single Nb atom on freestanding 1T-HfSe2 monolayer with two Se vacancies at nearest sites on opposite faces, where it lands by r²SCAN+rVV10 (remark: this method missed its lab check) → out-of-plane distance from the centre plane of the sheet 1.79 angstrom
one strontium atom on an unsupported 1H-NbS2 monolayer with a pair of sulfur vacancies stacked directly above one another in the two faces, at the transition state for passing through by rev-vdW-DF2 → out-of-plane distance from the centre plane of the sheet 0.02 angstrom, Bader charge of Sr 1.29 e, Hirshfeld atomic spin moment, Sr 0.00 μB, total magnetic moment 0.0 μB, d_min(Sr–S) 2.77 angstrom, d_min(Sr–Nb) 3.12 angstrom
lone lead adatom on suspended monolayer 1H-WSe2 with one W vacancy and its entire first Se coordination shell of six atoms also vacant, where it lands by r²SCAN+rVV10 (remark: this method missed its lab check) → out-of-plane distance from the centre plane of the sheet 0.00 angstrom
free-standing graphene membrane with a 21.8° 5-7 tilt grain boundary and one Si atom, where it lands by r²SCAN+rVV10 → out-of-plane distance from the sheet's midplane 1.86 angstrom, Bader charge on Si 1.12 e, m_Si within the PAW augmentation sphere 0.00 μB, distance from the guest Si to the nearest C atom in the sheet 2.11 angstrom, maximum atomic displacement in the sheet 0.21 angstrom, total spin magnetic moment 0.00 μB